{"formula": "gaseous SeH(NCO)", "case": "name: hydrido(isocyanato)selenium", "xc": "binary-encounter-Bethe (BEB) theory on G0W0 levels//ωB97X-D3(BJ)", "remark": "not checked against measurements", "total electron-impact ionization cross section Q_ion(70 eV) [Å²]": 8.97, "total electron-impact ionization cross section Q_ion(100 eV) [Å²]": 8.81, "total electron-impact ionization cross section Q_ion(200 eV) [Å²]": 7.10, "total electron-impact ionization cross section Q_ion(500 eV) [Å²]": 4.22, "total electron-impact ionization cross section Q_ion(1000 eV) [Å²]": 2.57}
{"formula": "amorphous In-Ga-Zn oxide (In:Ga:Zn = 5:1:6)", "case": "O atom (bonded to 4 Zn; 2.95 Å from the defect) at an O vacancy with one H 2.5 Å away (charge -1; as H on metal; the missing O was bonded to 2 In and 2 Zn; the metals nearest to the vacant site are In at 1.6 Å, In at 1.9 Å, In at 2.5 Å, Zn at 2.5 Å and Zn at 2.8 Å)", "xc": "DFT (r2SCAN)", "remark": "not checked against measurements; a learned potential made the glass; it may ionize in a larger cell; metals trap two of the electrons, and in HSE06 such forms are almost never as stable as charge +1; includes a lasting rearrangement of the glass; without the cell's charged background, about 0.2 eV higher per unit of positive charge; with the core hole its sign may differ", "O 1s binding energy shift in the initial-state approximation, relative to the O mean in the pristine film [eV]": -0.09, "initial-state O 1s core-level shift (CLS) from the same atom's binding energy in the pristine structure [eV]": 0.01}
{"formula": "SiOₓ (amorphous, x = 1.75, cell formula Si₄₀O₇₀)", "case": "reaction Si-Si + HBr → Si-Br + H-Si of one molecule with one Si-Si bond, at one 2.32 Å bond picked for a low transition state, with the attacked Si bonded to 3 O and 1 Si, and the leaving Si to 3 O and 1 Si at angles of 104°, 114° and 115° to the bond", "xc": "PBE0-D3(BJ) on r2SCAN+rVV10 geometries", "remark": "the same calculation in r2SCAN+rVV10 missed its lab check on reaction energies; the glass is a bond-switching model; other bonds change too", "energy of reaction from the separated gas molecule and glass, negative when energetically favored [eV]": 0.23}
{"formula": "bare AlN(10-10)", "case": "O atom (in C6O5W; bonded to C; 5.2 Å above the adsorbate-free surface's top heavy atom; one of 2 alike) of reacted W(CO)6 (split into C6O5W (on Al and N) and O (on Al)), coverage 1.08 per nm²", "xc": "HSE06 ΔSCF on r2SCAN+rVV10 geometries", "remark": "its lab check passed, but had no case like this; other products may be lower", "E_B(O 1s) (adsorbate-free surface E_vac = 0, calibrated to one experimental line) [eV]": 537.93}
{"formula": "a-In-Zn-O (cation ratio In:Zn = 1:5)", "case": "O vacancy holding one H (charge 0; as H on metal; the missing O was bonded to 3 In; nearest metals In at 2.1 Å, In at 2.2 Å, In at 2.8 Å, In at 3.5 Å and Zn at 3.6 Å)", "xc": "HSE06 on r2SCAN geometries", "remark": "not checked against measurements; a learned potential made the glass; it may ionize in a larger cell; this form is never the stable one in HSE06", "rms EPR linewidth ΔB_rms (whole pattern, In, Ga and H hyperfine structure) [mT]": 692.2, "overall ESR hyperfine broadening from In, Ga and H nuclei (standard deviation σ, single dominant nucleus excluded) [mT]": 5.0, "normalized participation ratio of the spin density (~150-atom cell)": 0.025}
{"formula": "gaseous Al(Me-amd)", "case": "name: (N,N'-dimethylacetamidinato)aluminium", "xc": "binary-encounter-Bethe (BEB) theory on Hartree-Fock orbitals with an ωB97M-V threshold", "remark": "this method missed its lab check", "peak total electron-impact ionisation cross-section [Å²]": 17.3}
{"formula": "protonolysis reaction Ti(CH₃O)₂I₂(g) + CH₃OH(g) → Ti(CH₃O)₃I(g) + HI(g)", "xc": "CCSD(T)//ωB97X-D3(BJ)", "remark": "the same calculation in ωB97M-V missed its lab check on transition metals' reaction enthalpies", "heat of reaction ΔH at 298 K [kJ/mol]": 7.6}
{"formula": "α-cristobalite SiO₂(101) with 4.9 single Si-OH groups per nm²", "case": "reaction O-H* + Ir(EtCp)(cod) → O-Ir(cod)* + EtCpH (first ligand exchange; cod = 1,5-cyclooctadiene), 1.63 nm² cell", "xc": "HSE06-D3(BJ)//r2SCAN+rVV10", "remark": "r2SCAN+rVV10 missed its lab check on barriers; the path ends above the lowest product, and the step's own rise may be far lower; the saddle may be that of another motion", "energetic span of the reaction path, desorption included (largest rise from any state to a later one) [eV]": 2.54}
{"formula": "hexagonal La₂O₃", "case": "Ge substitutional on La next to a H interstitial defect, charge +2, atom: O with 1 H at 0.98 Å, 5 La at 2.55 to 2.86 Å and 1 O at 2.80 Å, 1.0 Å from the defect", "xc": "DFT (r2SCAN)", "O Bader charge q (ground state) [e]": -1.40, "O Bader charge variation ΔQ with respect to the perfect lattice [e]": 0.04}
{"formula": "an O vacancy with added 2 F near the interface of amorphous Al2O3 on monolayer WSe2", "case": "1.7 Å into the amorphous Al2O3 from interface 1", "xc": "HSE06+D3(BJ)", "remark": "one site in one model; not checked against measurements", "total detachment energy of 2 F to free atoms at unchanged charge state 0 [eV]": 11.32, "binding energy (positive if bound) relative to 2 free F atoms (Fermi level at mid-gap of monolayer WSe2) [eV]": 11.32, "binding energy (positive if bound) relative to 2 free F atoms (Fermi level at the CBM of monolayer WSe2) [eV]": 11.32}
{"formula": "Si-N bond breaking by H₂F₃⁻(aq) in SiCN modeled as a Si(CH₃)₂(NH₂)-NHSiH₃ cluster", "case": "3 further explicit waters, etchant at 1 mol/L, an alternative to the lowest path found, associative path", "xc": "r2SCAN-D4/SMD//B3LYP-D4", "remark": "this method missed its lab check; ωB97M-V's Si-N barriers are far below those from measured etch rates", "effective activation Gibbs energy at 25 °C (maximum rise above the lowest preceding minimum, reactants included) [kJ/mol]": 50.3}
{"formula": "ZnSe (F-43m) with Al replacing 3.12% of the Zn atoms (6.9×10²⁰ cm⁻³)", "case": "periodic array of neutral dopants, at the undoped r2SCAN lattice, no spin-orbit coupling", "xc": "HSE06 on r2SCAN geometries", "remark": "not checked against measurements", "Ω_cell × rms electron–dopant matrix element M_kk′ for k and k′ 0.55 Å⁻¹ apart at 1.38 eV from the band edge [eV Å³]": 48}
{"formula": "gaseous SiF2(NHtBu)", "case": "name: (tert-butylamido)difluorosilicon", "xc": "binary-encounter-Bethe (BEB) theory on G0W0 levels//ωB97X-D3(BJ)", "remark": "not checked against measurements", "position of the maximum in the electron ionisation cross-section [eV]": 82}
{"formula": "monoclinic (P21/c) Hf0.5Zr0.5O2 with Ho on 12.5% of the cation sites and compensating vacancies on 3.12% of the O sites", "case": "stress-free, one quasi-random Hf14Zr14Ho4O62 cell", "xc": "hybrid DFT (HSE06)", "remark": "not checked against measurements; 4f levels left out", "calculated bandgap energy (counting any defect levels) [eV]": 5.2}
{"formula": "amorphous In-Ga oxide (In:Ga = 2:1)", "case": "O atom (bonded to 2 In and 2 Ga; 2.70 Å from the defect) at interstitial H (charge -1; as H on metal; nearest metals Ga at 1.7 Å, In at 2.2 Å, In at 2.8 Å, Ga at 2.9 Å and Ga at 3.1 Å)", "xc": "DFT (r2SCAN)", "remark": "such values missed their lab check; a learned potential made the glass; the structure isn't a minimum in HSE06; usually not the lowest form at this charge; the sign means little, as η is near 1", "NQCC C_Q for ¹⁷O [MHz]": 2.91, "quadrupole asymmetry parameter η": 0.96}
{"formula": "rutile GeO2 (P42/mnm) with Mo on 4.17% of the Ge sites (1.5×10²¹ cm⁻³)", "case": "periodic array of neutral dopants, at the undoped r2SCAN lattice, no spin-orbit coupling", "xc": "HSE06 on r2SCAN geometries", "remark": "not checked against measurements", "calculated mean energy of the second-lowest majority-spin Mo d gap level relative to the VBM [eV]": 1.96, "calculated bottom of the second-lowest majority-spin Mo d level in the gap (above the valence band edge) [eV]": 1.93, "calculated top of the second-lowest majority-spin Mo d level in the gap (above the valence band edge) [eV]": 1.98, "occupancy of the next-to-lowest majority-spin Mo d level within the gap [%]": 100, "share on Mo of the second-lowest majority-spin Mo d level in the gap [%]": 68}
{"formula": "hydroxylated monoclinic ZrO₂ (001) facet with 7.5 μ-OH groups per nm²", "case": "Cl atom (in AlCl2; bonded to Al, and to Zr of the surface; accepting an H bond from O) of the adsorbed product of the step O-H* + AlCl3 → O-AlCl2* + HCl, coverage 0.93 per nm²", "xc": "HSE06 ΔSCF on r2SCAN+rVV10 geometries", "remark": "not checked against measurements; the product may have lower forms", "Cl 2p3/2 XPS chemical shift referenced to the Cl atom bonded to Al in the free AlCl₃ molecule [eV]": -2.84}
{"formula": "gaseous Cu(NH2)2I", "xc": "ωB97M-V//ωB97X-D3(BJ)", "remark": "spin-contaminated", "E(triplet) − E(singlet) [kJ/mol]": 15.6}
{"formula": "zincblende ZnS", "sg": "F4̄3m", "case": "Er substitutional on Zn, with the pure elements as reservoirs", "xc": "hybrid DFT (HSE06)", "remark": "the guest's 4f shell is frozen; not checked against measurements", "formation energy (E_F = E_g/2) [eV]": -1.64, "q minimizing the formation energy E_f(q) at E_F = E_g/2 above the VBM [e]": 1, "formation energy in the +1 charge state with the Fermi level at the valence band maximum [eV]": -3.33}
{"formula": "the reaction MoBr4* → MoBr3* + Br* on Mo(110) precovered with 10.7 CO per nm²", "case": "1.12 nm² cell", "xc": "rev-vdW-DF2", "stretched Mo-Br bond length in the TS geometry (bond breaking) [Å]": 3.48, "magnitude of the TS imaginary frequency with the slab atoms held fixed [cm-1]": 24, "Bader charge on the adsorbate in the transition state (net) [e]": 0.65, "zero-point energy correction to the forward activation energy [eV]": 0.00}
{"formula": "reaction Hf(MeCp)* + H* → Hf* + MeCpH* on Si-terminated HfSi(210) (axes b < c < a)", "case": "MeCpH: 1-methylcyclopentadiene", "xc": "RPBE//rev-vdW-DF2", "remark": "this method puts whole depositions too far uphill", "reaction energy with each species adsorbed separately [eV]": 2.41}
{"formula": "Al1 Ir1", "sg": "Pm3̄m", "case": "Nb substitutional on Ir", "xc": "PBEsol on r2SCAN geometries", "local magnetic moment on Nb [μB]": 0}
{"formula": "freestanding anatase-phase (I41/amd) TiO₂ nanosheet with (101) faces and 6 cation layers", "case": "2×1 cell, bare, doped with 1 Hf for Ti per 39 Å² cell, dopants in the outermost cation layer", "xc": "r2SCAN+rVV10", "remark": "not checked against measurements", "mean effective coordination number (ECoN) of Hf": 5.9, "average bond length around hafnium [Å]": 2.050, "average Bader charge of Hf [e]": 2.61, "mean per-bond change in bond vector at large distances from the dopants [Å]": 0.01}
{"formula": "the reaction CH2CH(CH2)NH2* → CH2CH(CH2)NH* + H* on Al-terminated NiAl(100)", "xc": "rev-vdW-DF2", "remark": "not checked against measurements", "reaction energy with each species adsorbed separately [eV]": -0.87}
{"formula": "alpha-Al₂O₃", "case": "Zn substitutional on Al next to a Zr substitutional on Al, in its lowest form at each charge", "xc": "DD-r2SCAN", "remark": "the supercell may bias an open shell's anisotropy; not checked against measurements", "slope of defect formation energy vs. (001) biaxial tensile strain, charge state +1, Fermi level at VBM [meV/%]": -399, "strain derivative of the defect formation energy for uniaxial stress along [100] (tensile strain positive), charge state +1, E_F at the VBM, minimum over defect orientations [meV/%]": -151, "max. dE_f/dε over orientations (uniaxial stress ∥ [100], tensile ε > 0, q = +1, E_F = E_VBM) [meV/%]": -131}
{"formula": "Si–Si oxidation reaction between the HO₂⁻ anion and the SiH₂(SiH₃)–SiH₃ molecular cluster model of silicon in water", "case": "2 further explicit waters, etchant at 1 mol/L, an alternative to the lowest path found, multistep oxidation", "xc": "LC-ωPBE-D3(BJ)/SMD//B3LYP-D4", "remark": "this method missed its lab check", "effective activation Gibbs energy at 25 °C (maximum rise above the lowest preceding minimum, reactants included) [kJ/mol]": 84.9}
{"formula": "gaseous Ti(NH2)2", "case": "name: diamidotitanium", "xc": "binary-encounter-Bethe (BEB) theory on G0W0 levels//ωB97X-D3(BJ)", "remark": "not checked against measurements", "total electron-impact ionization cross section Q_ion(50 eV) [Å²]": 10.5, "total electron-impact ionization cross section Q_ion(70 eV) [Å²]": 10.9, "total electron-impact ionization cross section Q_ion(100 eV) [Å²]": 10.6, "total electron-impact ionization cross section Q_ion(200 eV) [Å²]": 8.51, "total electron-impact ionization cross section Q_ion(500 eV) [Å²]": 5.06, "total electron-impact ionization cross section Q_ion(1000 eV) [Å²]": 3.09}
{"formula": "surface reaction SiH₂F₂_ads → SiH₂F_ads + F_ads on Ti₅Si₃(0001), Si/Ti termination", "xc": "harmonic transition-state theory on optB88-vdW//rev-vdW-DF2", "remark": "the same calculation in rev-vdW-DF2 missed its lab check on barriers; the program warned about an electronic state; the barrier may be too low, as DFT didn't follow the whole path", "200 °C forward rate constant, log10(k/s⁻¹)": 10.4, "300 °C forward rate constant, log10(k/s⁻¹)": 10.9, "400 °C forward rate constant, log10(k/s⁻¹)": 11.2, "log10(k_rev/s⁻¹) at 300 °C, per site at unit coverages": 1.6, "log10 of the fraction of gas-phase collisions with the surface that lead to reaction at 300 °C": 0.0}
{"formula": "O dangling bond (backed by two Al) with Cl in place of the O near the interface of amorphous Al2O3 on monolayer MoS2", "case": "2.0 Å into the amorphous Al2O3 from interface 2", "xc": "r2SCAN+rVV10", "remark": "one site in one model; not checked against measurements", "passivation reaction energy (negative if exothermic) exchanging atoms with Cl2 molecules and O2 molecules (Fermi level at mid-gap of monolayer MoS2) [eV]": -0.28}
{"formula": "3C-SiC(001)-2×1 with the rest of the surface covered by H", "case": "reaction SiHCl3(g) → SiHCl2* + Cl* (dissociative adsorption) at the two atoms of one dimer (bare Si and bare Si), 1.52 nm² cell", "xc": "rev-vdW-DF2//r2SCAN+rVV10", "remark": "not checked against measurements", "E_ads before reaction (negative = bound) [eV]": -0.47, "reaction energy relative to the separated reactants [eV]": -2.68}
{"formula": "reaction AlH(CH3)2* → AlH(CH3)* + CH3* on Al-terminated RuAl(100) precovered with 2.5 (EtCp) per nm²", "case": "1.61 nm² cell", "xc": "harmonic transition-state theory on RPBE//rev-vdW-DF2", "remark": "the barrier may be too high, as the path starts above the reactants' lowest state; the layer rearranges into a higher form than its reference, and a lower one may exist; the search may have missed a lower arrangement of the layer; the barrier may be too low, as DFT didn't follow the whole path", "log10(s_r) at 300 °C, with s_r the reactive sticking coefficient without blocking by the layer": -25.1}
{"formula": "N1 Ta1", "sg": "P6̄2m", "case": "Fe substitutional on Ta, the lowest of the inequivalent sites", "xc": "RPBE on r2SCAN geometries", "remark": "not checked against measurements; may not be converged with the cell's size", "Fe impurity formation energy, referenced to bulk Fe and bulk Ta [eV]": 2.27}